We ran r2SCAN on Ta$_3$Zn$_2$N (P4$_1$32) and found that its per-atom electron population of the occupied Ta(5d) states is 4.1, its occupied Ta 5d band centre relative to E$_F$ is -2.70 eV, its per-atom electron population of the occupied Zn(3d) states is 9.9, its occupied Zn 3d band centre relative to E$_F$ is -7.50 eV, its per-atom electron population of the occupied N(2p) states is 4.1 and its occupied N 2p band centre relative to E$_F$ is -6.17 eV.

We ran r2SCAN on TiV$_3$Zn$_2$C$_2$ (P3m1) and found that its per-atom electron population of the occupied Ti(3d) states is 2.9, its occupied Ti 3d band centre relative to E$_F$ is -2.28 eV, its per-atom electron population of the occupied V(3d) states is 3.9, its occupied V 3d band centre relative to E$_F$ is -2.30 eV, its per-atom electron population of the occupied Zn(3d) states is 9.9 and its occupied Zn 3d band centre relative to E$_F$ is -6.89 eV.

We ran r2SCAN on ordered ScTe$_{0.2}$Se$_{0.8}$ (Immm) and found that its per-atom electron population of the occupied Sc(3d) states is 2.0, its occupied Sc 3d band centre relative to E$_F$ is -3.14 eV, its per-atom electron population of the occupied Te(5s) states is 1.7, its occupied Te 5s band centre relative to E$_F$ is -13.18 eV, its per-atom electron population of the occupied Te(5p) states is 4.7 and its occupied Te 5p band centre relative to E$_F$ is -4.74 eV.

We ran r²SCAN+rVV10 on RbNbOBr$_4$ (C2) and found that its per-atom electron population of the occupied Br(4p) states is 5.4 and its bromine 4p band centre (filled states only, valence band top at zero) is -1.21 eV.

We ran r2SCAN on CaLa2Ni4Al2 (C2/m) and found that its per-atom electron population of the occupied Al(3p) states is 2.5 and its occupied Al 3p band centre relative to E$_F$ is -2.54 eV.

When K$_2$U$_3$TaO$_{12}$ (C2/m) is calculated with r²SCAN+U, the per-atom electron population of the occupied Ta(5d) states is 2.2, the tantalum 5d band centre (filled states only, valence band top at zero) is -4.43 eV, the per-atom electron population of the occupied O(2p) states is 4.6 and the oxygen 2p band centre (filled states only, valence band top at zero) is -2.94 eV.

We ran r2SCAN on Sc4RhIr2 (R-3m) and found that its per-atom electron population of the occupied Sc(3d) states is 1.8, its occupied Sc 3d band centre relative to E$_F$ is -2.27 eV, its per-atom electron population of the occupied Rh(4d) states is 8.5, its occupied Rh 4d band centre relative to E$_F$ is -2.55 eV, its per-atom electron population of the occupied Ir(5d) states is 8.2 and its occupied Ir 5d band centre relative to E$_F$ is -2.79 eV.

We ran r²SCAN+rVV10 on CaLaSe$_2$ (I4$_1$/amd) and found that its per-atom electron population of the occupied La(5d) states is 2.2, its per-atom electron population of the occupied La(4f) states is 0.2, its occupied La 4f band centre relative to E$_F$ is -2.99 eV, its per-atom electron population of the occupied Se(4p) states is 4.9 and its occupied Se 4p band centre relative to E$_F$ is -4.36 eV.